DFT-r2SCAN run on cubic Y2O3 in Ia-3, Al on Y's site next to N on O's site, charge +2, C1 symmetry, local vibrational mode: the 2nd highest of 5, shared by the defect's Al and N finished: mode kinetic energy fraction on the defect Al = 0.36, mode kinetic energy fraction on O at 1.78 Å from the defect's Al = 0.31, mode kinetic energy fraction on the defect N = 0.23, angle between ⟨111⟩ and the displacement of the defect Al atom = 11 deg
DFT-r2SCAN run on wurtzite gallium(III) nitride in P6₃mc, #186, phosphorus-for-nitrogen substitution neighboring beryllium in an interstitial position (P(N)–Beᵢ), charge +2, Cs symmetry, local vibrational mode: the 4th highest of 6, in a phonon gap finished: mode kinetic energy fraction on the defect Be = 0.45, proportion of the vibrational mode's kinetic energy carried by an N neighbour 1.70 Å away from the Be of the defect (greatest share of 3 such neighbours) = 0.11, kinetic energy fraction of the mode localized on a P atom near the defect = 0.09, proportion of the vibrational mode's kinetic energy carried by an N neighbour 1.70 Å away from the Be of the defect (2nd greatest share of 3 such neighbours) = 0.07, fractional contribution to the mode kinetic energy from a Ga neighbour 2.26 Å away from the Be of the defect = 0.07, fractional contribution to the mode's kinetic energy from the 3rd largest contributor of 3 nitrogen atoms 1.70 Å from the defect's beryllium = 0.06
DFT-r2SCAN run on monoclinic ZrO2 in P21/c, Si on Zr's site next to Ta on Zr's site, charge +1, C1 symmetry, local vibrational mode: the 2nd highest of 2, mainly a stretch of O-Si finished: mode kinetic energy fraction on O at 1.65 Å from the defect's Si = 0.62, mode kinetic energy fraction on the defect Si = 0.26, mode kinetic energy fraction on O at 1.71 Å from the defect's Si = 0.04
DFT-r2SCAN run on cubic boron monoarsenide, hydrogen in an interstitial position (Hᵢ), charge 0, C3v symmetry, local vibrational mode: the 3rd highest of 4, mostly of atoms other than the defect's H, in a phonon gap (remark: less sure, as it changed much with one k-point) finished: fractional contribution to the mode kinetic energy from a B neighbour 1.21 Å away from the H of the defect = 0.55, mode kinetic energy fraction on the defect H = 0.03, fraction of the mode's kinetic energy on a nearby B atom (largest contribution among 3 such atoms) = 0.02, mode kinetic energy fraction on As at 1.73 Å from the defect's H = 0.02, fractional contribution of a nearby boron atom to the kinetic energy of the mode (2nd highest of 3 such contributions) = 0.02, mode kinetic energy fraction on the 3rd-largest contributor of 3 nearby B atoms = 0.02
DFT-r2SCAN run on 4H-SiC in P63mc, B on Si's site next to a vacancy of C, 4H polytype, charge 0, Cs symmetry, local vibrational mode: the 2nd highest of 2, mostly of atoms other than the defect's B, in a phonon gap finished: fractional contribution to the mode kinetic energy from a C neighbour 1.65 Å away from the B of the defect = 0.31, normalised kinetic energy distribution (KED) weight of the C atom contributing more to the mode out of 2 nearby = 0.13, modal KE fraction (nearby C, lower value of 2) = 0.08, mode KE fraction on one C at 1.64 Å from defect B (higher of 2 values) = 0.08, mode kinetic energy fraction on the defect B = 0.04, kinetic energy fraction of the mode localized on the smaller contributor of the 2 C neighbors at 1.64 Å from the defect B = 0.03
DFT-r2SCAN run on 2H-WS2 in P63/mmc, C on S's site, 2H polytype, at the measured lattice, charge -2, C3v symmetry, local vibrational mode: the 3rd highest of 3, mostly of atoms other than the defect's C, in a phonon gap finished: maximum kinetic energy distribution (KED) fraction among the 3 tungsten atoms 2.03 Å from the defect's carbon = 0.28, kinetic energy fraction of the mode localized on the 2nd largest contributor of the 3 W neighbors at 2.03 Å from the defect C = 0.27, mode KE fraction on one W at 2.03 Å from defect C (3rd highest of 3 values) = 0.26
DFT-r2SCAN run on CuAu-type In₀.₅Ga₀.₅As, beryllium-for-gallium substitution neighboring a silicon-for-indium substitution (BeGa–SiIn), In and Ga in alternate (001) planes (the real alloy is mostly random), charge 0, C1 symmetry, local vibrational mode: the 4th highest of 6 finished: mode kinetic energy fraction on the defect Si = 0.78, proportion of the vibrational mode's kinetic energy carried by an As neighbour 2.42 Å away from the Si of the defect (greater share of 2 such neighbours) = 0.06, mode kinetic energy fraction on As at 2.43 Å from the defect's Si = 0.06, mode kinetic energy fraction on the defect Be = 0.06, fraction of the mode's kinetic energy on an As atom 2.42 Å from the defect's Si (smaller fraction of 2 such atoms) = 0.02, inclination to the c axis of the motion of the silicon atom in the defect = 20 deg
DFT-r2SCAN run on HfO₂ (hafnium dioxide) in Pca2₁, #29, nitrogen-for-oxygen substitution neighboring hydrogen in an interstitial position (N(O)–Hᵢ), charge +2, at a 3-fold site of O, C1 symmetry, local vibrational mode: the 4th highest of 4, mainly a stretch of O-N (remark: may lie within the host's longitudinal optical band) finished: mode kinetic energy fraction on the defect N = 0.43, mode kinetic energy fraction on O at 1.50 Å from the defect's N = 0.39, mode kinetic energy fraction on the defect H = 0.15